{"compound": "BaGa₄O₇", "space_group": "Pmn2₁", "method": "r2SCAN shifted to the HSE06 gap", "refractive index n_a at 589 nm": 1.80, "refractive index along the b axis at 589 nm": 1.78, "n (E ∥ c, λ = 589 nm)": 1.79}
{"compound": "TlSnF₇", "space_group": "P2₁/c", "method": "r2SCAN shifted to the HSE06 gap", "refractive index n for 589 nm light polarised almost normal to the a–b plane": 1.59, "refractive index along the b axis at 589 nm": 1.59, "n (λ = 589 nm, E at 4° to a)": 1.60}
{"compound": "BiAlSeCl₄", "space_group": "I4̄", "method": "r2SCAN shifted to the HSE06 gap + spin-orbit coupling", "ordinary refractive index at 589 nm": 2.28, "n (E ∥ c, λ = 589 nm)": 2.32}
{"compound": "MnSbSe₂Cl", "space_group": "C2/m", "method": "r2SCAN+rVV10 shifted to the HSE06 gap", "refractive index at 27° from [001] at a wavelength of 589 nm": 2.93, "n (λ = 589 nm, E at 25° to a)": 3.74, "refractive index along the b axis at 589 nm": 3.78}
{"compound": "Sr2CdBiSb", "space_group": "Cmc21", "method": "r2SCAN shifted to the HSE06 gap + spin-orbit coupling", "refractive index n_a at 589 nm": 4.35, "refractive index along the b axis at 589 nm": 4.21, "n (E ∥ c, λ = 589 nm)": 4.06}
{"compound": "Cu₂ZrF₈", "space_group": "I222", "method": "r2SCAN shifted to the HSE06 gap", "refractive index n_a at 589 nm": 1.52, "refractive index along the b axis at 589 nm": 1.53, "n (E ∥ c, λ = 589 nm)": 1.56}
{"compound": "Li2AgBr3", "space_group": "Imm2", "method": "r2SCAN+rVV10 shifted to the HSE06 gap", "refractive index n_a at 589 nm": 1.80, "refractive index along the b axis at 589 nm": 1.81, "n (E ∥ c, λ = 589 nm)": 1.81}
{"compound": "Na₄Y₃CrS₈", "space_group": "R3̄m", "method": "r2SCAN shifted to the HSE06 gap", "ordinary refractive index at 589 nm": 2.51, "n (E ∥ c, λ = 589 nm)": 2.31}
{"compound": "Cs₃U₂SCl₁₀", "space_group": "I4/mmm", "method": "r2SCAN+U shifted to the HSE06 gap", "ordinary refractive index at 589 nm": 1.81, "n (E ∥ c, λ = 589 nm)": 1.50}
{"compound": "InCrTeO₆", "space_group": "P3̄1c", "method": "r2SCAN+U shifted to the HSE06 gap", "ordinary refractive index at 589 nm": 2.10, "n (E ∥ c, λ = 589 nm)": 1.98}
{"compound": "Ni(NH₂SO₃)₂·4H₂O", "space_group": "P1̄", "method": "r2SCAN+U+rVV10 shifted to the HSE06 gap", "n (λ = 589 nm, E at 28° to a)": 1.56, "refractive index at 589 nm for light polarized at 23° to b": 1.59, "refractive index at 19° from [001] at a wavelength of 589 nm": 1.60}
{"compound": "BiF₅ (bismuth pentafluoride)", "space_group": "C2/c", "method": "r2SCAN+rVV10 shifted to the HSE06 gap", "refractive index at 44° from [001] at a wavelength of 589 nm": 1.57, "refractive index along the b axis at 589 nm": 1.66, "n (λ = 589 nm, E at 29° to a)": 1.69}
{"compound": "Sr₂PaS₄", "space_group": "Pbam", "method": "r2SCAN+rVV10 shifted to the HSE06 gap", "refractive index n_a at 589 nm": 2.27, "refractive index along the b axis at 589 nm": 2.31, "n (E ∥ c, λ = 589 nm)": 2.30}
{"compound": "K₃AcNb₂O₈", "space_group": "P3̄m1", "method": "r2SCAN shifted to the HSE06 gap", "ordinary refractive index at 589 nm": 1.76, "n (E ∥ c, λ = 589 nm)": 1.83}
{"compound": "CeMo3(BO3)4", "space_group": "R32", "method": "r2SCAN+U shifted to the HSE06 gap", "ordinary refractive index at 589 nm": 1.88, "n (E ∥ c, λ = 589 nm)": 1.82}
{"compound": "C₂H₅NO", "space_group": "R3c", "method": "r2SCAN+rVV10 shifted to the HSE06 gap", "ordinary refractive index at 589 nm": 1.58, "n (E ∥ c, λ = 589 nm)": 1.50}
{"compound": "SrGaAlTe4", "space_group": "P4/nbm", "method": "r2SCAN+rVV10 shifted to the HSE06 gap", "ordinary refractive index at 589 nm": 2.96, "n (E ∥ c, λ = 589 nm)": 3.28}
{"compound": "Eu₂Mn(BO₃)₂", "space_group": "C2/m", "method": "r2SCAN+U shifted to the HSE06 gap", "refractive index along the b axis at 589 nm": 2.02, "n (E ∥ c, λ = 589 nm)": 2.02, "refractive index n at 589 nm for polarisation normal to (100)": 2.15}
{"compound": "Ca₅Co₂N₆", "space_group": "C2/c", "method": "r2SCAN shifted to the HSE06 gap", "n (λ = 589 nm, E at 5° to a)": 2.69, "refractive index along the b axis at 589 nm": 3.13, "refractive index n for 589 nm light polarised almost normal to the a–b plane": 3.64}
{"compound": "Rb2EuP4O12", "space_group": "I-4", "method": "r2SCAN shifted to the HSE06 gap", "ordinary refractive index at 589 nm": 1.56, "n (E ∥ c, λ = 589 nm)": 1.57}
{"compound": "Rb₃PrPm₂O₆", "space_group": "C2/m", "method": "r2SCAN shifted to the HSE06 gap", "refractive index at 589 nm normal to the ab plane": 1.83, "refractive index n_a at 589 nm": 1.92, "refractive index along the b axis at 589 nm": 1.92}
{"compound": "C6H6ClN", "space_group": "Pnma", "method": "r2SCAN+rVV10 shifted to the HSE06 gap", "refractive index n_a at 589 nm": 1.94, "refractive index along the b axis at 589 nm": 1.92, "n (E ∥ c, λ = 589 nm)": 1.84}
{"compound": "Sr₂BiPtO₆", "space_group": "C2/m", "method": "r2SCAN shifted to the HSE06 gap", "n (λ = 589 nm, E at 8° to a)": 2.19, "refractive index n for 589 nm light polarised almost normal to the a–b plane": 2.60, "refractive index along the b axis at 589 nm": 5.32}
{"compound": "ZnTe (zinc telluride)", "space_group": "R3̄m", "measured": "ZnTe (F-43m): refractive index = 3.1 (single crystal, at 590 nm); ZnTe (zincblende, F-43m): refractive index = 2.7 (300 K)", "method": "r2SCAN+rVV10 shifted to the HSE06 gap", "ordinary refractive index at 589 nm": 3.13, "n (E ∥ c, λ = 589 nm)": 2.95}